DFT results

Within r2SCAN molecular dynamics, the recoil ejection of F from the surface of Cl/Si(100)-(2×1) (1 Cl per dimer atom, then Cl → F at 6.8 nm⁻²) (PKA: outermost F with 1 F–Si bond to the surface, E_PKA = 6.915 eV, direction: outward normal, cell: 1.18 nm², temperature: 0 K, one trajectory) is found to have a kinetic energy of the F along the normal (at 6.73 fs) of 5.22 eV, a kinetic energy of the F along the normal (at 14.89 fs) of 3.23 eV, a kinetic energy of the F along the normal (at 25.4 fs) of 1.84 eV, a kinetic energy of the F along the normal (at 36.56 fs) of 1.18 eV, a kinetic energy of the F along the normal (at 53.1 fs) of 0.77 eV and a kinetic energy of the F along the normal (at 72.29 fs) of 0.60 eV.

O at an interstitial site in TiAl (No. 123) (energetically preferred site, O with 1 Al and 4 Ti neighbors, H2O as the O source, H2 released) was studied in r2SCAN (remark: not checked against measurements; run without spin, though r2SCAN would give the crystal moments), where its solution energy (without zero-point energy) equals -1.17 eV and its solution energy (with zero-point energy) equals -1.39 eV.

A substrate-free layer, 2.87 nm thick, parallel to the (100) plane of NiSi2 (No. 225) (21 atomic layers, Si-terminated on both sides, T = 300 K, transport along [011]) was studied in r2SCAN (remark: not checked against measurements), where its ballistic conductance per width (Fermi level shifted by -0.2 eV) equals 18.5 G₀/nm, its ballistic conductance per width (Fermi level shifted by -0.1 eV) equals 20.0 G₀/nm, its ballistic conductance per width (Fermi level shifted by +0.1 eV) equals 22.8 G₀/nm and its ballistic conductance per width (Fermi level shifted by +0.2 eV) equals 23.0 G₀/nm.

Within RPBE//rev-vdW-DF2, *SiHF → *SiH + *F over Mo(321) is found to have an activation barrier from the adsorbed reactant of 0.51 eV.

volume diffusion of sulfur in copper was studied in r2SCAN (remark: this method missed its lab check), where its energy of the substitutional S above the most stable state of S there equals 0.00 eV and its energy of the pair of substitutional S and a vacancy on Cu sites above the most stable state of S there equals 0.73 eV.

Within optB88-vdW//rev-vdW-DF2, the elementary step H2* + F* ⟶ HF* + H* on F-precovered Ir(111) at 7.8 F per nm² (1.03 nm² of surface per periodic cell) (remark: the same calculation in rev-vdW-DF2 missed its lab check on clean surfaces' barriers; an adsorbed state may be short-lived) is found to have an activation barrier from the separately adsorbed reactants of 0.14 eV.

surface decomposition of SiCl2I2* to SiClI2* + Cl* on the Si termination of NbSi2(10-12) was studied in harmonic transition-state theory on RPBE//rev-vdW-DF2 (remark: only an estimate, as no saddle converged; the reactant is unbound in this method, so this means little), where its log10 of the forward rate constant in s⁻¹ (200 °C) equals 9.4, its log10 of the forward rate constant in s⁻¹ (300 °C) equals 9.9 and its log10 of the forward rate constant in s⁻¹ (400 °C) equals 10.3.

Within HSE06, Cl on O's site in B-Ta2O5 (C2/c) (on the 4e site with 2 Ta neighbours at a mean 1.91 Å, with the pure elements as reservoirs) (remark: not checked against measurements) is found to have a formation energy with Fermi level in mid gap of 1.96 eV, a most stable charge with Fermi level in mid gap of 1 e, a formation energy with Fermi level at valence band top (charge +1) of -0.42 eV and a formation energy with Fermi level at valence band top (charge 0) of 4.12 eV.